Computed values

## Cd4 Hg2 S5 Te1 (P1), neutral Cd vacancy (V$_\text{Cd}$) (site 1 of 4), 24-atom host supercell
DFT (PBE) results
total spin magnetic moment of the cell: 0.080 Bohr magnetons
maximum local spin moment: 0.008 Bohr magnetons

## Pd1 Si2 Ti1 (010) (P2$_{1}$/m), 3.5 Å thin film
DFT (PBEsol) results
work function: 4.61 eV

## ordered In$_{0.5}$Ga$_{0.5}$Se (P$\bar{3}$m1), Zn-for-Ga substitution (Zn$_\text{Ga}$), biaxial ε$_{∥}$ = -1.2% on (0001), doping level 1/8
B3LYP results
theoretical E$_{gap}$ (HOMO-LUMO): 0.000 eV

## ordered Sr$_{0.5}$Ba$_{0.5}$H$_{2}$ (P4/mmm)
DFT (PBE) results
a-axis lattice constant: 4.297 Å
unit-cell edge length c: 6.142 Å
mass per unit volume: 3.352 g/cm3
⟨d$_{NN}$⟩: 2.608 Å
minimum atomic pair distance r$_{min}$: 2.591 Å

## H3 Li2 Na1 (P$\bar{3}$m1), Ca-for-Na substitution (Ca$_\text{Na}$), site fraction 1/9
DFT (PBEsol) results
total spin magnetic moment of the cell: 1 Bohr magnetons
maximum local spin moment: 0.119 Bohr magnetons

## Co1 Cu2 Ni2 (I4/mmm)
PET-OMat-S (machine-learned potential) results
remark: without LO-TO splitting
highest Γ-point phonon frequency: 274 cm⁻¹

## As1 In3 P1 Sb1 (010) (Cm), 6.5 Å thin film
DFT (PBEsol) results
⟨d$_{NN}$⟩: 2.606 Å
extent of the slab's atomic coordinates along the surface normal: 5.118 Å
minimum atomic pair distance r$_{min}$: 2.519 Å

## Al2 Ga3 In1 Sb6 (P31m)
DFT (PBEsol) results
ω$_{max}$(Γ) of the simulation cell: 310.4 cm⁻¹
ΔE$_{mix}$ vs. P3m1 InGaSb$_{2}$ and P3m1 AlGaSb$_{2}$: -2.964 meV/atom

## ordered Sn$_{0.5}$Ge$_{0.5}$C, two-dimensional structure
PBE+D3(BJ) results
remark: doubtful: the cell and its end members may not have kept one structure
E$_{mix}$ (reference: GeC and SnC sheets of the same type): 45.86 meV/atom

## CoCu2Ti (P4mm)
DFT (PBE) results
theoretical VBM–CBM gap: 0.00 eV

## ordered Ga$_{0.5}$Al$_{0.5}$N (Cm), B-for-Ga substitution (B$_\text{Ga}$) (site 1 of 2), site fraction 1/8
DFT (PBE) results
a-axis lattice constant: 11.52 Å
length of lattice vector b: 3.138 Å
unit-cell edge length c: 5.425 Å
average bond length at the dopant site (4 nearest neighbors): 1.693 Å
change in average atomic volume: -3.552 %

## Ag3 Au1 (11$\bar{2}$0) (R$\bar{3}$m), 4.3 Å thin film
BLYP results
remark: doubtful: it includes the strain energy of another functional's geometry
E$_{surf}$: 0.63 J m⁻²